DFT results

[DFT-r2SCAN] Na6ZnS4 (space group P63mc): formation energy = -1.26 eV/atom
[DFT-PBEsol] FeCoNi (space group Imm2), (010) surface, 3.5 Å film: magnetic moment = 1.82 μB/atom
[r²SCAN+rVV10] W3Al (space group Immm): density of states within about 0.4 eV of the Fermi level = 0.575 states/eV per atom
[HSE06@PBE] In2AlSe3, atomically thin sheet: ionization potential = 6.40 eV